1. CaNiC (space group P4$_2$/mmc): r2SCAN meta-GGA density 3.90 g/cm³, cohesive energy 4.82 eV/atom, states at Fermi level 0.39 per eV per atom
2. SrMnBeAs$_2$ (space group P4/nmm): r²SCAN+rVV10 largest atomic moment 3.75 μB, magnetisation 0.00 T, lead of parallel spins over the best other order -499 meV per magnetic atom